First-principles data

- ZrF4 (bulk) in C2/c, etch reaction ZrF4(s) + 4 HCOOH(g) → Zr(HCOO)4(g) + 4 HF(g): r2SCAN+rVV10 ΔE_rxn per atom removed (overall reaction) 3.32 eV